When Y9ScIn2N12 (C2/m) is calculated with PET-OMAD-S (machine-learned potential), the shear modulus (Hill average) is 105.7 GPa, the Young's modulus (Hill average) is 261.5 GPa, the highest zone-centre vibration of the computed cell is 576.3 cm⁻¹, the energy of mixing from Y3ScN4 and Y3InN4 in the R-3m structure is 6.111 meV/atom, the Poisson's ratio (Hill average) is 0.236 and the longitudinal speed of sound in a polycrystal is 6.990 km/s.

We ran MACE-MPA-0 (machine-learned potential) on AlInP6O18 (P1) and found that its shear modulus (Hill average) is 44.95 GPa, its Young's modulus (Hill average) is 107.0 GPa, its highest zone-centre vibration of the computed cell is 1276 cm⁻¹, its energy of mixing from InP3O9 and AlP3O9 in the Cc structure is 0.414 meV/atom, its Poisson's ratio (Hill average) is 0.190 and its longitudinal speed of sound in a polycrystal is 6.248 km/s.

When monoclinic ordered InTe0.25Se0.25S0.5 (Cm) is calculated with SevenNet-l3i5+D3(BJ) (machine-learned potential), the shear modulus (Hill average) is 11.12 GPa and the Young's modulus (Hill average) is 29.36 GPa.

When cubic CdTe is calculated with PBE+D3, the shear modulus (Hill average) is 12.67 GPa, the Young's modulus (Hill average) is 34.36 GPa, the elastic constant C11 is 49.56 GPa, the elastic constant C12 is 34.99 GPa, the elastic constant C44 is 18.35 GPa and the Poisson's ratio (Hill average) is 0.356. Experimentally, CdTe (F-43m) has a shear modulus of 14.2 GPa, a Young's modulus of 37 GPa (zincblende), a C11 of 55.7 GPa (zincblende), a C12 of 36.5 GPa (zinc blende), a C44 of 20.4 GPa (cubic) and a Poisson's ratio of 0.41 (zincblende).

When orthorhombic TiPdSi2 (Pmn2_1) is calculated with PET-OMat-S (machine-learned potential), the shear modulus (Hill average) is 50.02 GPa and the Young's modulus (Hill average) is 134.8 GPa.

We ran CHGNet 0.3.0 (machine-learned potential) on monoclinic ordered In0.5Al0.25Ga0.25N (Pm) and found that its shear modulus (Hill average) is 45.19 GPa, its Young's modulus (Hill average) is 122.2 GPa, its energy of mixing from InGaN2 and InAlN2 in the Pmn21 structure is -2.893 meV/atom, its Poisson's ratio (Hill average) is 0.352, its Vickers hardness (empirical estimate) is 6.824 GPa and its longitudinal speed of sound in a polycrystal is 5.775 km/s.

When tetragonal NaLuO2 (I4_1/amd) is calculated with MACE-MPA-0 (machine-learned potential), the shear modulus (Hill average) is 65.84 GPa, the Young's modulus (Hill average) is 162.3 GPa, the elastic constant C11 is 222.7 GPa, the elastic constant C12 is 99.33 GPa, the elastic constant C13 is 57.64 GPa and the elastic constant C33 is 110.6 GPa.

We ran SevenNet-l3i5+D3(BJ) (machine-learned potential) on orthorhombic Sn7ZnO8 (Pmm2) and found that its shear modulus (Hill average) is 19.84 GPa, its Young's modulus (Hill average) is 49.74 GPa and its Poisson's ratio (Hill average) is 0.253.

We ran MACE-MPA-0 (machine-learned potential) on tetragonal LaY3P4 (I4/mmm) and found that its shear modulus (Hill average) is 56.66 GPa, its Young's modulus (Hill average) is 138.7 GPa, its elastic constant C11 is 188.0 GPa, its elastic constant C12 is 30.60 GPa, its elastic constant C13 is 31.19 GPa and its elastic constant C33 is 191.2 GPa.

When monoclinic Ga5N2PSbAs (Cm) is calculated with SevenNet-l3i5 (machine-learned potential), the shear modulus (Hill average) is 21.37 GPa, the Young's modulus (Hill average) is 57.70 GPa, the highest zone-centre vibration of the computed cell is 346.9 cm⁻¹ and the energy of mixing from Ga5N2PAs2 and Ga5N2PSb2 in the Cm structure is 6.496 meV/atom.

We ran PET-OMat-S (machine-learned potential) on Ni3In2Bi2 (C2/m) and found that its shear modulus (Hill average) is 33.11 GPa, its Young's modulus (Hill average) is 87.74 GPa, its Poisson's ratio (Hill average) is 0.325, its longitudinal speed of sound in a polycrystal is 3.580 km/s, its transverse speed of sound in a polycrystal is 1.822 km/s and its elastic Debye temperature is 225.5 K.

When monoclinic In2GeSiO7 (Cm) is calculated with SevenNet-l3i5 (machine-learned potential), the shear modulus (Hill average) is 50.50 GPa, the Young's modulus (Hill average) is 134.4 GPa, the Poisson's ratio (Hill average) is 0.331, the longitudinal speed of sound in a polycrystal is 6.214 km/s, the transverse speed of sound in a polycrystal is 3.124 km/s and the elastic Debye temperature is 444.7 K.

We ran MACE-MPA-0 (machine-learned potential) on monoclinic WIrO4 (P2_1/c) and found that its shear modulus (Hill average) is 70.67 GPa, its Young's modulus (Hill average) is 192.6 GPa, its Poisson's ratio (Hill average) is 0.363, its longitudinal speed of sound in a polycrystal is 5.596 km/s, its transverse speed of sound in a polycrystal is 2.598 km/s and its elastic Debye temperature is 384.4 K.

We ran MACE-MPA-0 (machine-learned potential) on rhombohedral Ti7CN6 (R-3m) and found that its shear modulus (Hill average) is 176.0 GPa, its Young's modulus (Hill average) is 429.7 GPa, its elastic constant C11 is 479.5 GPa, its elastic constant C12 is 131.1 GPa, its elastic constant C13 is 157.2 GPa and its elastic constant C33 is 457.6 GPa.

We ran PET-OMat-S (machine-learned potential) on monoclinic TiTaAl4 (P2/m) and found that its shear modulus (Hill average) is 72.63 GPa, its Young's modulus (Hill average) is 181.2 GPa, its Poisson's ratio (Hill average) is 0.247, its longitudinal speed of sound in a polycrystal is 6.103 km/s, its transverse speed of sound in a polycrystal is 3.536 km/s and its elastic Debye temperature is 463.2 K.

When trigonal Ga3PAsSb (P3m1) is calculated with DFT-PBEsol (remark: doubtful), the shear modulus (Hill average) is 36.73 GPa, the Young's modulus (Hill average) is 92.84 GPa, the elastic constant C11 is 116.8 GPa, the elastic constant C12 is 43.99 GPa, the elastic constant C13 is 33.02 GPa and the elastic constant C33 is 136.1 GPa.

We ran DFT-PBE on In5GaAs6 (Cm) (remark: doubtful) and found that its shear modulus (Hill average) is 22.98 GPa, its Young's modulus (Hill average) is 59.80 GPa, its Poisson's ratio (Hill average) is 0.301, its Vickers hardness (empirical estimate) is 3.470 GPa, its longitudinal speed of sound in a polycrystal is 3.904 km/s and its transverse speed of sound in a polycrystal is 2.083 km/s.

When monoclinic Fe2Ni3 (C2/m) is calculated with EAM (force field), the shear modulus (Hill average) is 112.6 GPa, the Young's modulus (Hill average) is 292.2 GPa, the Poisson's ratio (Hill average) is 0.297, the longitudinal speed of sound in a polycrystal is 6.581 km/s, the transverse speed of sound in a polycrystal is 3.534 km/s and the elastic Debye temperature is 534.8 K.

When trigonal Ta2Nb4C3N3 (P3m1) is calculated with MACE-MPA-0 (machine-learned potential), the shear modulus (Hill average) is 146.4 GPa, the Young's modulus (Hill average) is 381.2 GPa, the elastic constant C11 is 558.9 GPa, the elastic constant C12 is 226.4 GPa, the elastic constant C13 is 218.6 GPa and the elastic constant C33 is 454.1 GPa.

We ran PET-OMAD-S (machine-learned potential) on orthorhombic ordered Hf0.5Zr1.5Ga (Fmm2) and found that its shear modulus (Hill average) is 51.87 GPa, its Young's modulus (Hill average) is 133.3 GPa, its highest zone-centre vibration of the computed cell is 231.2 cm⁻¹, its energy of mixing from Zr2Ga and Hf2Ga in the I4/mcm structure is -0.374 meV/atom, its Poisson's ratio (Hill average) is 0.285 and its longitudinal speed of sound in a polycrystal is 4.539 km/s.

We ran PET-OMat-S (machine-learned potential) on TiZr2SnS8 (C2/m) and found that its shear modulus (Hill average) is 25.08 GPa, its Young's modulus (Hill average) is 62.30 GPa, its highest zone-centre vibration of the computed cell is 323.5 cm⁻¹ and its energy of mixing from TiSn3S8 and TiZr3S8 in the R-3m structure is 32.97 meV/atom.

When orthorhombic HfWO5 (Pmc2_1) is calculated with MACE-MPA-0 (machine-learned potential), the shear modulus (Hill average) is 20.82 GPa, the Young's modulus (Hill average) is 52.05 GPa, the Poisson's ratio (Hill average) is 0.250, the longitudinal speed of sound in a polycrystal is 3.269 km/s, the transverse speed of sound in a polycrystal is 1.888 km/s and the elastic Debye temperature is 238.3 K.

We ran MACE-MPA-0 (machine-learned potential) on orthorhombic Y2Mn2AlSb (Amm2) and found that its shear modulus (Hill average) is 34.15 GPa, its Young's modulus (Hill average) is 84.44 GPa, its Poisson's ratio (Hill average) is 0.236, its longitudinal speed of sound in a polycrystal is 4.192 km/s, its transverse speed of sound in a polycrystal is 2.463 km/s and its elastic Debye temperature is 292.5 K.

When TaNbP2 (Pc) is calculated with DFT-PBEsol, the shear modulus (Hill average) is 120.3 GPa, the Young's modulus (Hill average) is 303.3 GPa, the Poisson's ratio (Hill average) is 0.260, the longitudinal speed of sound in a polycrystal is 6.426 km/s, the transverse speed of sound in a polycrystal is 3.659 km/s and the elastic Debye temperature is 485.5 K.

We ran PET-OMAD-S (machine-learned potential) on orthorhombic ScAlGa (Imma) and found that its shear modulus (Hill average) is 59.70 GPa, its Young's modulus (Hill average) is 145.1 GPa, its highest zone-centre vibration of the computed cell is 428.5 cm⁻¹, its energy of mixing from ScAl2 and ScGa2 in the Fd-3m structure is -20.47 meV/atom, its Poisson's ratio (Hill average) is 0.215 and its longitudinal speed of sound in a polycrystal is 6.004 km/s.

We ran MACE-MPA-0 (machine-learned potential) on Nb4V2C3 (C2/m) (remark: doubtful: the cell is unstable against strain in DFT) and found that its shear modulus (Hill average) is 77.33 GPa, its Young's modulus (Hill average) is 208.1 GPa, its Poisson's ratio (Hill average) is 0.345, its longitudinal speed of sound in a polycrystal is 6.768 km/s, its transverse speed of sound in a polycrystal is 3.289 km/s and its elastic Debye temperature is 466.1 K.

When tetragonal Hf2CN (P4/mmm) is calculated with CHGNet 0.3.0 (machine-learned potential), the shear modulus (Hill average) is 75.60 GPa, the Young's modulus (Hill average) is 208.5 GPa, the energy of mixing from HfC and HfN in the Fm-3m structure is -71.84 meV/atom, the Poisson's ratio (Hill average) is 0.379, the longitudinal speed of sound in a polycrystal is 5.430 km/s and the transverse speed of sound in a polycrystal is 2.398 km/s.

We ran SevenNet-l3i5+D3(BJ) (machine-learned potential) on monoclinic ordered W0.25Mo0.75S1.5Te0.5 (Pm) and found that its shear modulus (Hill average) is 20.10 GPa, its Young's modulus (Hill average) is 54.49 GPa, its highest zone-centre vibration of the computed cell is 456.6 cm⁻¹ and its Poisson's ratio (Hill average) is 0.356.

When orthorhombic Fe3Ni2 (Immm) is calculated with MEAM (force field) (remark: doubtful: it relaxed to a cell whose proportions differ from the given one's by over 8%), the shear modulus (Hill average) is 58.79 GPa, the Young's modulus (Hill average) is 158.5 GPa, the Poisson's ratio (Hill average) is 0.348, the longitudinal speed of sound in a polycrystal is 5.544 km/s, the transverse speed of sound in a polycrystal is 2.679 km/s and the elastic Debye temperature is 396.6 K. Experiment gives Fe0.60Ni0.40 (alloy, Fm-3m) a shear modulus of 72 GPa (paramagnetic-state modulus).

When tetragonal Li2AgNbS4 (P-42m) is calculated with DFT-PBEsol, the shear modulus (Hill average) is 8.39 GPa, the Young's modulus (Hill average) is 21.34 GPa, the highest zone-centre vibration of the computed cell is 461.2 cm⁻¹, the Poisson's ratio (Hill average) is 0.272, the longitudinal speed of sound in a polycrystal is 3.162 km/s and the transverse speed of sound in a polycrystal is 1.771 km/s.

We ran PET-MAD-S 1.6 (machine-learned potential) on monoclinic PtPdGeSi (P2_1/m) and found that its shear modulus (Hill average) is 60.15 GPa and its Young's modulus (Hill average) is 157.8 GPa.

We ran DFT-PBEsol on Ru4Te5Se3 (R3) and found that its shear modulus (Hill average) is 87.48 GPa, its Young's modulus (Hill average) is 216.7 GPa, its highest zone-centre vibration of the computed cell is 265.5 cm⁻¹, its energy of mixing from RuTe2 and RuSe2 in the Pa-3 structure is 28.01 meV/atom, its Poisson's ratio (Hill average) is 0.239 and its longitudinal speed of sound in a polycrystal is 5.366 km/s.